Calculations on the dissociation step *CCO → *CO + *C on the (100) facet of Rh with r²SCAN+rVV10//rev-vdW-DF2 (remark: not checked against measurements) yield a ΔEr (each adsorbed species calculated separately) of -1.26 eV. Calculations on SiH3N(CH3)2* → SiH2N(CH3)2* + H* on Si-terminated C54-TiSi2(111) (8.8 preadsorbed Si/nm²) (lateral cell area: 1.36 nm²) with RPBE//rev-vdW-DF2 (remark: not checked against measurements) yield a ΔEr (each adsorbed species calculated separately) of -0.63 eV. With optB88-vdW//rev-vdW-DF2, we obtain for the reaction Al(N(CH3)2)(dmap)* → Al(N(CH3)2)* + dmap* on Al-terminated Ni2Al3(10-11) (dmap: 1-dimethylamino-2-propoxide) (remark: this method puts whole depositions too far uphill) a ΔEr (each adsorbed species calculated separately) of 0.23 eV. With RPBE//r²SCAN+rVV10, we obtain for the etch step (*Ge)Ge(OH)3 + H2O(g) → *GeH + Ge(OH)4(g) (H2O breaking the last Ge-Ge back bond; once the site has reacted with 2 H2O) on Ge(100)-(2×1), with one H on each dimer atom (1.28 nm² cell) (remark: not checked against measurements; may include the relief of strain in an etched pit) an energy of the separated products relative to the separated reactants of -0.37 eV, an E(adsorbed products) − E(separated reactants) of -0.09 eV and a desorption energy E_des of the volatile product of -0.29 eV. Calculations on the reaction Si2H6* → 2 SiH3* on Si-terminated IrSi(011) (axes b < a < c) precovered with 7.6 Si per nm² (lateral cell area: 1.57 nm²) with RPBE//rev-vdW-DF2 (remark: not checked against measurements) yield a ΔEr (each adsorbed species calculated separately) of -1.06 eV. With rev-vdW-DF2, we obtain for HI(ads) → H(ads) + I(ads) on Ir(111) at 7.8 nm⁻² Cl precoverage (lateral cell area: 1.03 nm²) (remark: not checked against measurements; the layer rearranges into a higher form than its reference, and a lower one may exist; the search may have missed a lower arrangement of the layer) a ΔEr (each adsorbed species calculated separately) of -0.79 eV. Calculations on the reaction Zr(CH3)Cl3(a) + H(a) → ZrCl3(a) + CH4(a) on Al-terminated (110) D0₂₃-ZrAl3 with rev-vdW-DF2 (remark: this method puts whole depositions too far uphill) yield a ΔEr (each adsorbed species calculated separately) of 0.36 eV. With rev-vdW-DF2, we obtain for N2O(ads) → N2(ads) + O(ads) on Mo(110) at a CH2CHCH2 precoverage of 2.7 nm⁻² (lateral cell area: 1.12 nm²) (remark: not checked against measurements; an adsorbed state may be short-lived; it may split as it lands) a ΔEr (each adsorbed species calculated separately) of -3.05 eV. Calculations on the reaction cyclo[C(CHC)CHCHCHCH]* → cyclo[C(CC)CHCHCHCH]* + H* on Al/Ru-terminated RuAl(110) with rev-vdW-DF2 (remark: not checked against measurements) yield a ΔEr (each adsorbed species calculated separately) of 0.04 eV. With rev-vdW-DF2, we obtain for the reaction HI* → H* + I* on Ru(0001) precovered with 1.3 cod per nm² (1.59 nm² cell, cod: 1,5-cyclooctadiene) (remark: not checked against measurements) a ΔEr (each adsorbed species calculated separately) of -2.38 eV. Calculations on the reaction Al(acac)I2* → AlI2* + acac* on Al/Cu-terminated η2-CuAl(001) (axes b < c < a) (acac: acetylacetonate) with optB88-vdW//rev-vdW-DF2 (remark: this method puts whole depositions too far uphill) yield a ΔEr (each adsorbed species calculated separately) of 0.57 eV. With RPBE//rev-vdW-DF2, we obtain for the elementary step AlCl2I* → AlClI* + Cl* on the Al/Cu-terminated θ-CuAl2(101) surface (remark: this method puts whole depositions too far uphill) a ΔEr (each adsorbed species calculated separately) of -0.02 eV. Calculations on Hf(NH3)F3* → Hf(NH2)F3* + H* on Hf/N-terminated HfN(100) with rev-vdW-DF2 (remark: this method puts whole depositions too far uphill) yield a ΔEr (each adsorbed species calculated separately) of -1.50 eV. Calculations on the surface step MoCl4* + SiI3* → MoCl3* + SiClI3* at MoSi2(110) in its tetragonal phase with mixed Mo/Si termination with optB88-vdW//rev-vdW-DF2 (remark: this method puts whole depositions too far uphill) yield a ΔEr (each adsorbed species calculated separately) of 0.82 eV. Calculations on the reaction Si-O + CH3OH → Si-OCH3 + H-O of one molecule with one Si-O bond in porous organosilica glass (SiCOH) with Me/Si = 2/3 (simulation cell: Si27C18O45H54) (at a typical Si–O–Si linkage of 139°, breaking bond 1.62 Å, target Si bonded to 3 O and 1 C, leaving O to 2 Si) with rev-vdW-DF2 on r²SCAN+rVV10 geometries (remark: the same calculation in r2SCAN+rVV10 missed its lab check on reaction energies; the glass is a bond-switching model) yield a ΔE_rxn (vs. free molecule + empty glass, negative = favourable) of 0.16 eV. With optB88-vdW//rev-vdW-DF2, we obtain for the surface reaction SiH3I(a) → SiH3(a) + I(a) on the Si termination of HfSi(210) (unit cell axes b < c < a) (remark: not checked against measurements) a ΔEr (each adsorbed species calculated separately) of -0.26 eV. With r²SCAN+rVV10, we obtain for the reaction Si-O + H2 → Si-H + H-O of one molecule with one Si-O bond in a-SiOₓ (x = 1.75, Si40O70 model) (averaged over 3 representative bonds) (remark: this method missed its lab check on reaction energies; the glass is a bond-switching model) a ΔE_rxn (vs. free molecule + empty glass, negative = favourable) of 1.72 eV. With rev-vdW-DF2//r²SCAN+rVV10, we obtain for the etch step (*Ge)2(*SiCl)GeCl → the surface without it + GeCl2(g) (GeCl2 leaving, with its neighbour's Cl; once the site has reacted with 1 Cl2) on bare Si0.5Ge0.5(100), with buckled dimers (p(2×2)) (1.22 nm² cell) (remark: not checked against measurements; one random arrangement of the alloy; other bonds change too) a reaction energy (to the separated products, at the best site found) of 3.83 eV. With RPBE//rev-vdW-DF2, we obtain for the reaction MoO2Br2* + Si* → MoO2Br* + SiBr* on Si-terminated Mo3Si(110) precovered with 17.7 Si per nm² (1.35 nm² cell) (remark: this method puts whole depositions too far uphill; the surface itself rearranges; an adsorbed state may be short-lived; the search may have missed a lower arrangement of the layer) a ΔEr (each adsorbed species calculated separately) of -0.55 eV. With optB88-vdW//rev-vdW-DF2, we obtain for the reaction Ti(CH3)Cl3* + SiH3* → Ti(CH3)Cl2* + SiH3Cl* on Si/Ti-terminated Ti5Si3(0001) (remark: this method puts whole depositions too far uphill; the program warned about an electronic state) a ΔEr (each adsorbed species calculated separately) of -0.32 eV. Calculations on the reaction Si-O + CH3OH → Si-OCH3 + H-O of one molecule with one Si-O bond in La2Si2O7 glass (averaged over 3 representative bonds) with PBE0-D3(BJ) on r²SCAN+rVV10 geometries (remark: the same calculation in r2SCAN+rVV10 missed its lab check on reaction energies; a learned potential made the glass; the search is unsure in glasses with a metal) yield a ΔE_rxn (vs. free molecule + empty glass, negative = favourable) of 1.15 eV. Calculations on the reaction CHCHCHCHCO* + O* → CCHCHCHCO* + OH* on the Pt(111) surface with optB88-vdW//rev-vdW-DF2 (remark: not checked against measurements) yield a ΔEr (each adsorbed species calculated separately) of 0.01 eV. With RPBE//r²SCAN+rVV10, we obtain for the etch step F2(g) → F (on the site's neighbour Si) + F (on the site's own Si), with the surface's Si-Si (the named bond) parted (the first reaction of F2 near the Si-Si chain bond of (*Si)(*SiH)2SiH) on H-terminated Si(110) (one H per surface Si atom) (1.25 nm² slab model) (remark: not checked against measurements) a reaction energy ΔEr (product relative to isolated reactants) of -5.83 eV. With r²SCAN on r²SCAN+rVV10 geometries, we obtain for the reaction Al-N + CH3OH → Al-OCH3 + H-N of one molecule with one Al-N bond in amorphous AlN (at one 1.86 Å bond picked for a low transition state, with the attacked Al bonded to 4 N, and the leaving N to 4 Al at angles of 86°, 107° and 162° to the bond) (remark: the same calculation in r2SCAN+rVV10 missed its lab check on reaction energies; a learned potential made the glass; other bonds change too; the search is unsure in glasses with a metal; the molecule falls apart with no barrier; the attacked bond doesn't fully break) a ΔE_rxn (vs. free molecule + empty glass, negative = favourable) of 2.21 eV. With RPBE//rev-vdW-DF2, we obtain for the reaction Rh(CO)2* → Rh(CO)* + CO* on Al/Rh-terminated RhAl(110) precovered with 5.9 Al(CH3) per nm² (1.01 nm² cell) (remark: this method puts whole depositions too far uphill; the layer rearranges into a higher form than its reference, and a lower one may exist) a ΔEr (each adsorbed species calculated separately) of -0.73 eV. Calculations on the reaction Al(C2H5)2(Cp)* → Al(C2H5)2* + (Cp)* on Al-terminated NiAl(100) with optB88-vdW//rev-vdW-DF2 (remark: this method puts whole depositions too far uphill; an adsorbate's ring lies on the surface, and has nearly left its metal) yield a ΔEr (each adsorbed species calculated separately) of -0.52 eV. Calculations on AlH(CH3)2* dissociation to Al(CH3)2* and H* on the Al/Sc-terminated Al3Sc(111) surface at a preadsorbed Br coverage of 8.6 nm⁻² (lateral cell area: 1.16 nm²) with optB88-vdW//rev-vdW-DF2 (remark: this method puts whole depositions too far uphill; the layer rearranges into a higher form than its reference, and a lower one may exist; an adsorbed state may be short-lived) yield a ΔEr (each adsorbed species calculated separately) of -0.68 eV. With rev-vdW-DF2, we obtain for the elementary step cyclo[C(CH2CH3)(SiI3)CHCHCHCH]* → cyclo[C(CH2CH3)(SiI2)CHCHCHCH]* + I* on the Co/Si-terminated CoSi2(110) surface (remark: not checked against measurements) a ΔEr (each adsorbed species calculated separately) of -1.95 eV.